Calculated properties

HSE06 predicts that Zr4RuSi4 (space group C2/m, No. 12) has a D(E) averaged from about 0.2 eV below to about 0.2 eV above EF of 0.311 states/eV per atom.
HSE06 predicts that HgSnAs2 (space group Cm) has a D(E) averaged from about 0.2 eV below to about 0.2 eV above EF of 0.118 states/eV per atom.